DFT results

With DFT-r2SCAN, we obtain for trigonal Mg2 S5 Se1 Zn4 (P3m1) a unit-cell parameter a of 3.905 Å, a c of 19.18 Å, a mass per unit volume of 3.600 g/cm³ and a mean nearest-neighbour distance of 2.364 Å.
With AM05, we obtain for tetragonal Ca1 Hf1 Ir2 Zr1 (I-4m2) a DOS within ~0.4 eV of EF of 0.634 states/eV per atom.
Calculations on Bi2O2Te (I4/mmm) (+1.6% biaxial strain in the (001) plane) with DFT-PBEsol yield a min. optical phonon freq. at Γ (imag. as negative) of 36.61 cm^-1.
With DFT (LDA), we obtain for NaLiCdO2 (C2/m) (+1.5% biaxial strain in the (001) plane) a calculated band gap of 1.02 eV.
With DFT-r2SCAN, we obtain for AlSc2In (P4/mmm) (remark: doubtful: differences from other cells or methods may come from unequal k-meshes, smearings or other settings) a min. optical phonon freq. at Γ (imag. as negative) of 130.0 cm^-1.
Calculations on orthorhombic Hf1 Si6 V1 W1 (Fmm2) with r2SCAN+SOC yield a DOS within ~0.2 eV of EF of 0.230 states/eV per atom.
With DFT-PBEsol, we obtain for monoclinic Al2 As2 Ga1 In1 Sb2 (P2) (remark: doubtful: the gap is so narrow that the bands may be inverted) a mh* (harmonic average over directions) of 0.083 m₀.
Calculations on CuAlTe2 (I-42d) (-0.8% biaxial strain in the (001) plane) with optB86b-vdW+U yield an E_strain of 0.688 meV/atom and a mean in-plane normal stress in the tension-positive convention of -0.503 GPa.
Calculations on rhombohedral Cl6 Cu2 Si1 (R3) with DFT (LDA) (remark: doubtful: it includes the strain energy of another functional's geometry) yield an E_f of -0.93 eV per atom.
Calculations on monoclinic S6 Ti1 Zr1 (Pm) (+3.6% [010]/[001] shear strain) with r2SCAN+D3(BJ) yield a calculated band gap of 0.87 eV.
Calculations on Ga5SbAs4 (I-4m2) with evGW@r2SCAN yield a calculated band gap of 1.26 eV.
Calculations on rhombohedral La2 Sn1 Te1 (R-3m) with DFT-PBEsol (remark: without LO-TO splitting) yield a highest phonon wavenumber at q = 0 (without LO–TO splitting) of 138 cm^-1.
With HISS, we obtain for monoclinic Mo2 Ni6 Ru3 W1 (C2/m) ((001)-plane biaxial strain: -3.6%) a calculated band gap of 0.00 eV.
Calculations on cubic Bi1 Li1 Rh1 Y1 (F-43m) with vdW-DF yield an atomic volume of 20.4 Å3/atom.
With PET-MAD-S 1.6 (machine-learned potential), we obtain for rhombohedral F6 Fr1 Pt1 (R-3m) ((0001)-plane biaxial strain: +2%) (remark: doubtful: it relaxed to a cell whose proportions differ from the given one's by over 8%) an E_strain of 1.836 meV/atom and a mean in-plane normal stress in the tension-positive convention of 0.769 GPa.
With MACE-MPA-0 (machine-learned potential), we obtain for tetragonal Rh2 Sc3 Zn1 (P4/mmm) a min. optical phonon freq. at Γ (imag. as negative) of 86.48 cm^-1.